{"formula": "ordered LiTa0.5Nb0.5O3", "sg": "R-3", "xc": "DFT-PBE", "directionally averaged hole effective mass (harmonic mean) [m_e]": 1.868, "G_Hill [GPa]": 98.52, "E_Hill [GPa]": 240.5, "second-order elastic constant C11 [GPa]": 264.6, "second-order elastic constant C12 [GPa]": 50.41, "second-order elastic constant C13 [GPa]": 97.85}
{"formula": "ordered GeS0.25Te0.25Se0.5", "sg": "Pm", "xc": "rev-vdW-DF2", "directionally averaged hole effective mass (harmonic mean) [m_e]": 0.675, "G_Hill [GPa]": 15.78, "E_Hill [GPa]": 39.86, "highest Γ-point phonon frequency of the simulation cell [cm⁻¹]": 280.4, "VRH Poisson's ratio": 0.263}
{"formula": "MgHfTiO5 (magnesium hafnium titanium oxide)", "sg": "Amm2", "xc": "DFT-PBEsol", "directionally averaged hole effective mass (harmonic mean) [m_e]": 2.998}
{"formula": "ordered TlGaSe0.25S0.25Te1.5", "sg": "Amm2", "xc": "DFT-PBE", "directionally averaged hole effective mass (harmonic mean) [m_e]": 0.551, "mixing energy relative to Tl2Ga2SeTe3 and Tl2Ga2STe3 in the Cmcm structure [meV atom⁻¹]": 0.207}
{"formula": "CuI", "sg": "P3m1", "case": "sheet, 2 layers", "xc": "r2SCAN+D3(BJ)", "directionally averaged hole effective mass (harmonic mean) [m_e]": 0.564}
{"formula": "K4BePAs", "sg": "R3m", "xc": "DFT (LDA)", "remark": "doubtful", "directionally averaged hole effective mass (harmonic mean) [m_e]": 2.504}
{"formula": "ordered Mg0.25Zn0.375Cd0.375O", "sg": "Pm", "xc": "RPBE", "directionally averaged hole effective mass (harmonic mean) [m_e]": 0.515}
{"formula": "KTl2Bi3S6 (potassium thallium bismuth sulfide)", "sg": "C2/m", "xc": "DFT (LDA)", "directionally averaged hole effective mass (harmonic mean) [m_e]": 0.321, "highest Γ-point phonon frequency of the simulation cell [cm⁻¹]": 247.5}
{"formula": "GaAl5PSb4As", "sg": "Pm", "xc": "DFT-PBE", "directionally averaged hole effective mass (harmonic mean) [m_e]": 0.159, "mixing energy relative to GaAl5PAs5 and GaAl5PSb5 in the Pm structure [meV atom⁻¹]": 10.26}
{"formula": "ordered Sn0.5Si0.5Ge2N4", "sg": "C2/m", "xc": "DFT-PBEsol", "directionally averaged hole effective mass (harmonic mean) [m_e]": 0.767, "G_Hill [GPa]": 160.3, "E_Hill [GPa]": 389.3, "highest Γ-point phonon frequency of the simulation cell [cm⁻¹]": 821.9, "mixing energy relative to SnGe2N4 and SiGe2N4 in the Imma structure [meV atom⁻¹]": 32.56}
{"formula": "Sn3S5Se", "sg": "Cm", "xc": "PBE+D3(BJ)", "remark": "doubtful", "directionally averaged hole effective mass (harmonic mean) [m_e]": 0.807}
{"formula": "ordered GaTe0.5Se0.5", "sg": "R3m", "case": "freestanding sheet, 3 layers thick", "xc": "revPBE+D3(BJ)", "directionally averaged hole effective mass (harmonic mean) [m_e]": 1.226}
{"formula": "Ba2CaPbTi4O12", "sg": "I4/mmm", "xc": "DFT-PBEsol", "remark": "doubtful", "directionally averaged hole effective mass (harmonic mean) [m_e]": 1.374}
{"formula": "LaAsI6", "sg": "R3", "xc": "rev-vdW-DF2", "directionally averaged hole effective mass (harmonic mean) [m_e]": 1.784}
{"formula": "cubic strontium stannate", "xc": "DFT-PBEsol", "remark": "doubtful", "directionally averaged hole effective mass (harmonic mean) [m_e]": 0.973}
{"formula": "Na5InSe2S2", "sg": "P2_1", "xc": "DFT-PBEsol", "directionally averaged hole effective mass (harmonic mean) [m_e]": 0.559, "mixing energy relative to Na5InS4 and Na5InSe4 in the P21/m structure [meV atom⁻¹]": 1.739}